Computed values

* AlN, Zn–Mg defect pair (Zn_{Al}–Mg_{Al}), charge -1, spin 1/2, about Cs symmetry, nucleus: N with 4 Al at 1.88 to 1.90 Å, 2.95 Å from the atom with the most spin, mean of 2 alike: hybrid DFT (HSE06) isotropic hyperfine parameter A_iso of ¹⁴N 1.75 MHz, axial part b of the ¹⁴N hyperfine interaction (A∥ = a_iso + 2b) 1.54 MHz, Voronoi atomic spin population ρ 0.025 electrons, net s-electron spin within the atom's projector augmented-wave sphere 0.001 electrons, PAW-sphere p spin population of the atom 0.019 electrons